Computed values

- amorphous Al2O3 with 7.2 OH/nm², reaction C2H5* + H2 → C2H6 + H* at a full inhibitor layer of iodoethane (bound by EtI + H* → C2H5* + HI; 4.5 per nm²), 1.11 nm² periodic slab model: HSE06-D3(BJ)//r2SCAN+rVV10 (remark: r2SCAN+rVV10 missed its lab check on layers' densities and losses; one patch of a glass that a learned potential made; the slab has a lower form) activation barrier (from the adsorbed state) 3.75 eV, transition-state energy (relative to the separated reactants) 3.61 eV, reaction energy (from the separated reactants to the separated products) -1.15 eV
- diamond cubic silicon, hydrogen–palladium complex (H_i–Pd_Si), charge 0, spin 1/2, about C1 symmetry, nucleus: Pd with 1 H at 1.66 Å and 4 Si at 2.33 to 2.44 Å, part of the defect, 2.41 Å from the atom with the most spin: PBEsol on HSE06 geometries (remark: transition-metal guests' couplings missed their lab check; the orbital term is left out, and may be large) isotropic ¹⁰⁵Pd hyperfine coupling a -1.21 MHz, axial ¹⁰⁵Pd hyperfine coupling b (A∥ = a + 2b) -17.8 MHz
- In-Ga-Zn oxide (amorphous, 1:1:2 metal atomic ratio), Zn atom (neighbours O at 1.88, 1.93 and 2.16 Å; H at 1.67 Å; nearest metal In at 3.00 Å; 1.67 Å from the defect) at interstitial H (charge -1; as H on metal; nearest metals Zn at 1.7 Å, Zn at 1.9 Å, In at 2.2 Å, Zn at 2.7 Å and Ga at 3.5 Å): LAK ΔSCF on r2SCAN geometries (remark: not checked against measurements; a learned potential made the glass; usually not the lowest form at this charge; without the cell's charged background, about 0.2 eV higher per unit of positive charge) core-level Zn 2p binding-energy shift (relative to its element's mean in the defect-free film) -0.05 eV
- single Mo adatom on Ru(0001) with Zr in a quarter of its top layer: transition-state theory on RPBE with r2SCAN+rVV10's prefactor (remark: not checked against measurements; the added element's arrangement is assumed) rate per path of hopping in the easiest direction (25 °C) 2.1e-21 s⁻¹, rate per path of hopping in the easiest direction (100 °C) 1.1e-14 s⁻¹, rate per path of hopping in the easiest direction (250 °C) 4.7e-07 s⁻¹, rate per path of hopping in the easiest direction (400 °C) 0.0081 s⁻¹
- metallic rhodium (space group Fm-3m), substitutional palladium impurity: RPBE + defect scattering theory residual resistivity in the dilute limit 0.668 μΩ cm per at.%
- the reaction TaCl5(g) + 11 SiH2Cl2(g) → TaSi2(s) + 9 SiHCl3(g) + 13/2 H2(g): RPBE//rev-vdW-DF2 (remark: this method missed its lab check, putting depositions too far uphill) electronic reaction energy -1.21 eV, reaction free energy with each gas at 1 bar (200 °C) -2.66 eV, reaction free energy with each gas at 1 bar (300 °C) -2.90 eV, reaction free energy with each gas at 1 bar (400 °C) -3.17 eV
- hydroxylated m-ZrO2(-111) slab carrying 4.5 bridging OH per nm², reaction O-H* + Ru(dmpd)2 → O-Ru(dmpd)* + Hdmpd (Ru(dmpd)2 = bis(2,4-dimethylpentadienyl)ruthenium), 1.33 nm² slab cell, gas phase at 10 Pa: transition-state theory on ωB97M-V//r2SCAN+rVV10 (remark: r2SCAN+rVV10 missed its lab check on sticking probabilities) Arrhenius activation energy of the reaction from the adsorbed state (250 °C) 1.51 eV, log10 of the rate constant of the reaction from the adsorbed state in s⁻¹ (250 °C) -2.3, log10 of the reverse rate constant in s⁻¹ (250 °C) 5.4, log10 of the reaction probability per collision (250 °C) -9.2
- a-InGaZnO4 (cooling rate 3 K/ps), H atom (no metal; nearest O at 2.88 and 2.93 Å; H at 0.767 Å) at an O vacancy holding two H (charge +1; as H2; the missing O was bonded to 1 In, 1 Ga and 1 Zn; nearest metals In at 2.1 Å, Zn at 2.4 Å, Zn at 2.9 Å, Ga at 3.0 Å and Ga at 3.2 Å): HSE06 on r2SCAN geometries (remark: a learned potential made the glass; it may ionize in a larger cell; this form is never the stable one in HSE06) net s spin on the atom (in its PAW sphere) -0.007 electrons
- gaseous Ru(allyl), name: (allyl)ruthenium: ωB97M-V//ωB97X-D3(BJ) change in the cation's energy on relaxing from the neutral's geometry -0.16 eV
- (10-10)-oriented 180° domain wall in Ga0.954B0.046N with the wurtzite structure, IDB* (zigzag) domain wall, one random supercell of 216 sites, no configurational averaging: PBEsol on r2SCAN+rVV10 geometries (remark: not checked against measurements) wall energy 313 mJ/m², mean barrier for the wall to move one step, held flat 539 mJ/m²
- amorphous SiO2 with 4.1 OH/nm², reaction [C2HN3]H* + RuO4 → [C2HN3]ORuO2(OH)* at a full inhibitor layer of 1,2,4-triazole (bound by triazole + OH* → C2H2N3* + H2O; 3.4 per nm²), 1.45 nm² periodic slab model: HSE06-D3(BJ)//r2SCAN+rVV10 (remark: not checked against measurements; one patch of a glass that a learned potential made; the slab has a lower form) transition-state energy (relative to the separated reactants) 0.64 eV, activation barrier (from the adsorbed state) 1.15 eV, reaction energy (from the separated reactants to the adsorbed products) -2.39 eV
- β-gallia, vacant Ga lattice site, octahedrally coordinated Ga site, q = -3, without phonon-carrier scattering, orientation-averaged: r2SCAN + T-matrix and Boltzmann transport (remark: this method missed its lab check on dopants that give free carriers; the defect's scattering is probably a little low; a lower structure may have been missed; this charge state may not be the stable one) threshold defect concentration (lowering the lattice thermal conductivity at 300 K by 10%) 2.5e+19 cm⁻³, threshold defect concentration (lowering the lattice thermal conductivity at 300 K by 50%) 3.8e+20 cm⁻³
- (0001) face of beta-Si3N4 carrying 6.0 NH2 sites and 6.0 NH sites per nm², band of the N-H stretch of hydrogen-bonded NH bonded to two Si (2 modes per cell) at the reacting site after the step N-H* + SiMe2(NMe2)2 → N-SiMe(NMe2)2* + CH4, slab model with a cell area of 1.5 nm²: rev-vdW-DF2 (remark: the product may have lower forms) mean length of the stretching bonds 1.035 Å
- Ga-substituted polar orthorhombic Hf0.5Zr0.5O2 with Ga on 6.25% of cation sites and 1.56% of the O sites vacant to compensate it, (111) film, 0% biaxial strain, Hf15Zr15Ga2O63 SQS cell, homogeneous polarization switching with polar and spacer layers interchanged: r2SCAN meta-GGA (remark: the same calculation in r2SCAN+rVV10 missed its lab check; real films switch at far lower fields) intrinsic coercive field from the path's steepest slope (forward) 8.8 MV/cm, intrinsic coercive field from the path's steepest slope (backward) 6.3 MV/cm
- reaction Ir(hfac)(CO)* → Ir(hfac)* + CO* on Ir(111), hfac: hexafluoroacetylacetonate: RPBE//rev-vdW-DF2 (remark: this method puts whole depositions too far uphill) reaction energy (each species adsorbed separately) -1.31 eV
- amorphous In-Ga-Zn oxide (In:Ga:Zn = 3:1:2), In atom (with a share of the trapped electrons; neighbours O at 2.13, 2.16, 2.23 and 2.34 Å; nearest metal Ga at 2.55 Å; 1.88 Å from the defect) at an O vacancy (charge 0; the missing O was bonded to 1 In, 1 Ga and 2 Zn; nearest metals Ga at 1.7 Å, In at 1.9 Å, Zn at 2.4 Å, Zn at 2.9 Å and Zn at 2.9 Å): r2SCAN ΔSCF (remark: not checked against measurements; a learned potential made the glass; includes a lasting rearrangement of the glass) core-level In 3d binding-energy shift (relative to its element's mean in the defect-free film) 0.03 eV
- *CH3C(O)NCH2 → *CH3C(O)NCH + *H over Cu(111): optB88-vdW//rev-vdW-DF2 (remark: not checked against measurements) reaction energy (each species adsorbed separately) 0.83 eV
- gas-phase reaction Al(N(CH3)2)(CH3)2 → Al(CH3N)(CH3)2 + CH3: optB88-vdW//PBE0-D3(BJ) (remark: not checked against measurements) reaction enthalpy at 298 K 347.0 kJ/mol
- N in place of one Ni atom 0.7 Å below the Si-terminated NiSi2(111) surface, N relaxes off the site: BEEF-vdW on rescaled rev-vdW-DF2 geometries (remark: the same calculation in rev-vdW-DF2 missed its lab check on pure metals) substitution energy (N taken from gaseous NH3 minus 3/2 H2, Ni returned to ferromagnetic solid Ni) 2.60 eV
- gas-phase dissociative electron attachment e⁻ + HfCl3(Me-amd) → HfCl2(Me-amd)⁻ + Cl, Me-amd: N,N'-dimethylacetamidinato: PBE0-D3(BJ)//ωB97X-D3(BJ) (remark: not checked against measurements) thermochemical threshold energy at 0 K 4.73 eV
- anatase titania, niobium substituting for titanium: r2SCAN meta-GGA Bader charge of the Nb atom (defect charge +1) 2.92 e
- a-In-Zn-O (cation ratio In:Zn = 1:1), O atom (bonded to 4 Zn at 1.91 to 2.03 Å), melt-quench model no. 1, without defects: LAK on r2SCAN geometries (remark: such values missed their lab check; a learned potential made the glass) quadrupole coupling C_Q of ¹⁷O 1.11 MHz
- t-ZrO2 (space group P42/nmc) co-doped with 6.25% Al and 6.25% Gd on cation sites plus 3.12% compensating V_O per O site, zero pressure, one Zr28Al2Gd2O62 SQS: HSE06 on r2SCAN+rVV10 geometries (remark: not checked against measurements; a more distorted form of the stress-free polar phase is lower; 4f levels left out) highest filled level relative to the polar Pca21 phase's (aligned at the anions) -0.05 eV, lowest empty level relative to the polar Pca21 phase's (aligned at the anions) 0.56 eV
- splitting of chemisorbed C2H5 into adsorbed C2H4 and a hydrogen adatom on Si-terminated MoSi2(112) with the tetragonal structure: RPBE//rev-vdW-DF2 (remark: not checked against measurements) reaction energy (each species adsorbed separately) 0.48 eV